Calculated properties

OH-terminated amorphous SiO₂ (4.1 OH nm⁻²), reaction O-H* + HfCpCl3 → O-HfCl3* + CpH (HfCpCl3 = trichloro(cyclopentadienyl)hafnium) at a full inhibitor layer of (dimethylamino)trimethylsilane (bound by SiMe3(NMe2) + H* → SiC3H9* + C2H7N; 2.8 per nm²), 1.45 nm² cell, gas at 10 Pa by transition-state theory on optB88-vdW//r²SCAN+rVV10 (remark: not checked against measurements; a higher saddle may lie on the way; one patch of a glass that a learned potential made; the slab has a lower form; with estimated vibrations) → log₁₀ of the net reaction rate per surface site (s⁻¹) at 150 °C, side reactions ignored -27.5, log₁₀ of the net reaction rate per surface site (s⁻¹) at 250 °C, side reactions ignored -22.7, log₁₀ of the net reaction rate per surface site (s⁻¹) at 350 °C, side reactions ignored -19.4
zinc-blende SiGe (No. 216), vacancy–C defect pair (V_Si–C_Si), an ordered alloy, charge +1, spin 1/2, about Cs symmetry, nucleus: Ge with 3 Si at 2.40 to 2.43 Å, 4.16 Å from the atom with the most spin by PBEsol on HSE06 geometries (remark: sensitive to the k-mesh; the isotropic part lacks core polarization) → ⁷³Ge isotropic HF parameter a -60.0 MHz, ⁷³Ge dipolar hyperfine constant T (A∥ = a_iso + 2T) -6.28 MHz
wurtzite GaN (P63mc), interstitial Ni, in its lowest form at each charge by HSE06 hybrid DFT (remark: not checked against measurements) → formation energy change ΔE_form at the VBM for defect charge +2 and a -1.5% hydrostatic change in cell volume 185 meV, formation energy change ΔE_form at the VBM for defect charge +2 and a +1.5% hydrostatic change in cell volume -179 meV, E_form(ε_biax = -2%) − E_form(ε_biax = 0), (001) plane, q = +2, EF = EV 607 meV, E_form(ε_biax = +2%) − E_form(ε_biax = 0), (001) plane, q = +2, EF = EV -285 meV, ΔE_form (-1% strain, uniaxial stress ∥ [100], q = +2, EF at VBM, most stable orientation) 173 meV, ΔE_form (+1% strain, uniaxial stress ∥ [100], q = +2, EF at VBM, most stable orientation) -27 meV
Si-terminated bare CoSi₂(111) surface (outermost trilayer Si-Co-Si), C atom (bonded to 3 H and N; one of 4 alike) of intact adsorbed Hf(NEtMe)4, coverage 0.91 per nm² by PBEsol ΔSCF on r²SCAN+rVV10 geometries (remark: not checked against measurements) → core-level C 1s binding-energy shift (relative to C bonded to 3 H and N in gaseous Hf(NEtMe)4, after adding the adsorbate-free surface's work function) -0.16 eV
the gas-phase dissociative electron attachment e⁻ + SnHF → SnH⁻ + F by PBE0-D3(BJ)//ωB97X-D3(BJ) (remark: not checked against measurements) → 0 K thermochemical threshold energy 3.59 eV
wurtzite zinc oxide (No. 186), vacancy–Mg defect pair (V_Zn–Mg_Zn), charge +1, spin 3/2, about Cs symmetry by PBEsol on HSE06 geometries → N↑ − N↓ summed over all Mg atoms 0.00 electrons, N↑ − N↓ summed over all O atoms 2.60 electrons, N↑ − N↓ summed over all Zn atoms 0.40 electrons
the reaction H2O2* + Cl* → OOH* + HCl* on Rh(111) by harmonic transition-state theory on RPBE//rev-vdW-DF2 (remark: a bond is so stretched that an adsorbate may be little more than its pieces; only an estimate, as no saddle converged) → common logarithm of the rate constant of the back reaction in s⁻¹ per site, at 300 °C and unit coverages 11.0
one Cr atom on a free-standing octahedral (1T) HfSe₂ monolayer missing one Se atom from its upper face by rev-vdW-DF2 on r²SCAN+rVV10 geometries (remark: the same calculation in r2SCAN+rVV10 missed its lab check) → binding strength at the deepest site, measured from the isolated atom (positive if bound) 2.33 eV, energy relative to an adatom on the pristine sheet at its deepest site 0.10 eV
bare Mo(110) slab, C atom (in C2H5; bonded to 3 H and C, and to Mo of the surface) of the adsorbed product of the step ZnEt2 → ZnEt* + Et*, coverage 0.89 per nm² by r²SCAN+rVV10 (remark: the product may have lower forms) → length of the shortest carbon–hydrogen bond 1.09 angstrom, longest C–H bond 1.15 angstrom, carbon–carbon bond length 1.52 angstrom, C–Mo bond length to the surface 2.52 angstrom, vertical position with respect to the top non-H surface atom prior to adsorption 2.6 angstrom
neutral Ca atom interacting with a neutral Bi atom in vacuum, lowest electronic state found, spin-unrestricted by scalar-relativistic r²SCAN → excess of α over β electrons at an interatomic distance of 0.3 Å 1, excess of α over β electrons at an interatomic distance of 0.35 Å 1, excess of α over β electrons at an interatomic distance of 0.4 Å 1, excess of α over β electrons at an interatomic distance of 0.45 Å 1, excess of α over β electrons at an interatomic distance of 0.5 Å 1, excess of α over β electrons at an interatomic distance of 0.6 Å 1
a free-standing (010) film of 2 cation layers cut from monoclinic (P21/c) ZrO2, bare by r²SCAN+rVV10 (remark: this method missed its lab check; it may have no barrier to the lower form; only metastable) → Δd_1,2/d_bulk (cation layers counted from the higher-vacuum-level face) -0.9 %
amorphous oxide of In and Ga in the atomic ratio 1:1, O atom (bonded to 2 In and 1 Ga; 3.83 Å from the defect) at interstitial H (charge +1; as a hydroxyl; nearest metals In at 2.7 Å, In at 2.7 Å, In at 2.9 Å, Ga at 2.9 Å and In at 3.0 Å) by HSE06 on r²SCAN geometries (remark: such values missed their lab check; a learned potential made the glass) → ¹⁷O quadrupolar coupling constant C_Q 4.02 MHz
Ca/Ti co-doped zinc-blende GaN (25% Ca and 25% Ti, as fractions of cation sites), stress-free, one quasi-random Ga24Ca12Ti12N48 cell by GGA-PBEsol (remark: not checked against measurements) → unit-cell parameter a 4.694 angstrom
butanal adsorbed on Co(0001), with a full layer of H in fcc hollows, coverage 1.19 per nm², intact by vdW-DF2 (remark: not checked against measurements; at best metastable, as a reacted form is lower in r2SCAN+rVV10) → binding energy to the surface (negative if bound) -0.41 eV
wurtzite GaN with Ge on 6.25% of the cation sites and compensating vacancies on 2.08% of the cation sites, stress-free, one quasi-random Ga44Ge3N48 cell by r2SCAN meta-GGA (remark: not checked against measurements) → square of the thickness-mode electromechanical coupling factor kt 1.5 %
platinum (No. 225), migration of the N interstitial, path: the lowest for long-range travel by GGA-PBEsol (remark: this method missed its lab check) → ΔP_min, lowest principal value of the transition-state elastic dipole tensor less the orientational average of the ground-state one (P > 0 for expansion) -4.8 eV, middle eigenvalue of ΔP = P_saddle − ⟨P_ground state⟩, with ⟨ ⟩ the average over orientations (positive for lattice expansion) 4.5 eV, highest principal value of the activation elastic dipole tensor (saddle point minus orientation-averaged ground state, positive for expansion) 8.3 eV
P substituting for one Ti atom at a depth of 1.3 Å in Al-terminated Al₃Ti(110), P relaxes off the site by BEEF-vdW on rescaled rev-vdW-DF2 geometries (remark: the same calculation in rev-vdW-DF2 missed its lab check on pure metals) → E_subst for P replacing Ti, with μ(P) = E(PH₃, gas) − (3/2)E(H₂, gas) and μ(Ti) = E(solid Ti) per atom 1.76 eV, E_segr from a like site at 4.0 Å depth to this site (negative if exothermic) 0.11 eV
C (Fd-3m), As on C's site at the intrinsic stacking fault on (111), charge +1 by HSE06 on r²SCAN geometries (VASP) (remark: not checked against measurements) → E_seg at the site nearest the fault plane, negative for binding -0.428 eV
the gas-phase dissociation BH(OiPr) → BH + OiPr by PBE0-D3(BJ)//ωB97X-D3(BJ) (remark: not checked against measurements) → ΔE_diss(0 K) 5.36 eV
gas-phase ion-pair formation e⁻ + Ta(NtBu)(NH2)2 → Ta(NtBu)(NH2)⁺ + NH2⁻ + e⁻ by ωB97M-V//ωB97X-D3(BJ) (remark: not checked against measurements) → 0 K thermochemical threshold energy 10.25 eV
m-hafnium oxide, interstitial N, charge +2, spin 1/2, about C1 symmetry, nucleus: O with 4 Hf at 2.08 to 2.26 Å, 2.42 Å from the atom with the most spin by PBEsol on HSE06 geometries → isotropic ¹⁷O hyperfine constant A_iso -12.5 MHz, anisotropic ¹⁷O hyperfine coupling constant b (A∥ = a + 2b) -4.01 MHz, ¹⁷O quadrupole coupling constant -1.08 MHz, ∫(ρ↑ − ρ↓) dV over the atom's Voronoi cell 0.024 electrons
aqueous cleavage of the Si-N bond of Si(NH2)2-NH in the ring Si(NH2)2NH(SiH2NH)2 (a cluster model of silicon nitride) by water, 3 further explicit waters, in pure water, associative path by LC-ωPBE-D3(BJ)/SMD//B3LYP-D4 (remark: this method missed its lab check; the change with temperature is unreliable; ωB97M-V's Si-N barriers are far below those from measured etch rates) → base-10 logarithm of the per-bond Eyring rate (s⁻¹) in neat water at 80 °C 0.3, base-10 logarithm of the per-bond Eyring rate (s⁻¹) in neat water at 160 °C 1.0
Br adatom on Si-terminated Mo₃Si(110) by rev-vdW-DF2 → vibrational zero-point energy change accompanying adsorption 0.02 eV, net atoms-in-molecules (AIM) charge of the adsorbate -0.53 e, adsorption-induced work function change at a coverage of one adsorbate per 1.35 nm² 0.14 eV, highest harmonic vibrational frequency of the adsorbate 143 cm⁻¹
cleavage of the In–N bond by HF in water for the In(OH)₂(H₂O)-NHIn(OH)₂(H₂O) cluster model of InN, 3 further explicit waters, etchant at 1 mol/L, a path on which the metal first binds the new group by B3LYP-D4/C-PCM (remark: this method missed its lab check; the metal has fewer neighbors than in many solids, so may react far more easily than its film; the metal may hold too few waters; ωB97M-V's barriers on metals are below measured ones; forms with a further bridge, which can be much lower, were left out) → Gibbs free energy increase at 25 °C between the two points that define the ωB97M-V barrier 78.1 kJ mol⁻¹